Q: What does PBEsol give for Mg2Cd4Se5Te (space group P3m1, No. 156)?
A: The frequency of the lowest Γ-point optical mode (negative values denote imaginary frequencies) is 19.62 1/cm.

Q: What does rVV10 give for WReS3Se (space group P3m1, No. 156)?
A: The frequency of the lowest Γ-point optical mode (negative values denote imaginary frequencies) is 21.43 1/cm.

Q: What does HSE12s give for TaNiAs (space group P63/mmc)?
A: The frequency of the lowest Γ-point optical mode (negative values denote imaginary frequencies) is 94.12 1/cm.

Q: What does Stillinger-Weber (force field) give for CdZn4S2Te3 (space group R3m, No. 160) (+1.6% (10-10) biaxial strain)?
A: The frequency of the lowest Γ-point optical mode (negative values denote imaginary frequencies) is 38.74 1/cm.

Q: What does r2SCAN give for LaCoAl4Ge2 (space group R-3m, No. 166)?
A: The frequency of the lowest Γ-point optical mode (negative values denote imaginary frequencies) is 89.58 1/cm.

Q: What does SevenNet-0 (machine-learned potential) give for AgIn2AsS2 (space group I-4m2, No. 119) (2 GPa)?
A: The frequency of the lowest Γ-point optical mode (negative values denote imaginary frequencies) is 33.49 1/cm.

Task: estimate the r2SCAN result for In2Ga2Al3P7 (space group R3m, No. 160).
Answer: frequency of the lowest Γ-point optical mode (negative values denote imaginary frequencies) 41.18 1/cm, orientation-averaged phonon thermal conductivity at 300 K 33.06 W m⁻¹ K⁻¹, κ_L perpendicular to c at 300 K 41.26 W m⁻¹ K⁻¹ and isotropic average of the lattice thermal conductivity tensor at 300 K in the absence of isotopic disorder 33.71 W m⁻¹ K⁻¹

Q: What does PBEsol give for SnGe5C2 (space group Cmm2)?
A: The frequency of the lowest Γ-point optical mode (negative values denote imaginary frequencies) is 72.75 1/cm.

Q: What does PBEsol give for BaGa2PbO6 (space group R-3, No. 148)?
A: The frequency of the lowest Γ-point optical mode (negative values denote imaginary frequencies) is 70.34 1/cm, the orientationally averaged electronic relative permittivity ε_r,∞ is 3.906, the long-wavelength refractive index n_∞ averaged over polarisation directions is 1.976 and the signed birefringence (n_ε − n_ω) is -0.216.

Q: What does HSE06 give for Ti5In (space group P-62m, No. 189) ((0001) biaxial strain, ε_∥ = +1%, ε_⊥ = 0)?
A: The frequency of the lowest Γ-point optical mode (negative values denote imaginary frequencies) is 107.7 1/cm.

Q: What does rVV10 give for MoN2F4 (space group P-1, No. 2)?
A: The frequency of the lowest Γ-point optical mode (negative values denote imaginary frequencies) is 28.13 1/cm.

Task: estimate the r2SCAN result for CsRb2Ir3S6 (space group Cm, No. 8) ((001) biaxial strain, ε_∥ = +2%, ε_⊥ = 0).
Answer: frequency of the lowest Γ-point optical mode (negative values denote imaginary frequencies) 66.81 1/cm